Simulation summary

Compound; Symmetry; Case; Functional; Remark; A_iso(⁶⁹Ga) [MHz]; ⁶⁹Ga anisotropic hyperfine parameter b (A∥ = a + 2b) [MHz]
wurtzite GaN; -; complex of a Fe dopant on a Ga site and an In dopant on a Ga site, charge 0, spin 5/2, about Cs symmetry, nucleus: Ga with 4 N at 1.94 to 1.96 Å, 3.19 Å from the atom with the most spin, mean of 2 alike; HSE06; the isotropic part lacks core polarization; 6.12; 0.96
β-Ga2O3; C2/m, no. 12; C interstitial, charge +1, spin 1/2, about C1 symmetry, nucleus: Ga with 3 O at 1.82 to 1.86 Å and 1 C at 1.89 Å, 1.89 Å from the atom with the most spin; HSE06; "this charge is never the stable one; the isotropic part lacks core polarization"; -104; 12.2
ZB GaAs; -; complex of a Si dopant on a Ga site and a Ga vacancy defect, charge -1, spin 1/2, about C1 symmetry, nucleus: Ga with 4 As at 2.45 to 2.48 Å, 2.45 Å from the atom with the most spin; HSE06; the isotropic part lacks core polarization; -40.4; 4.87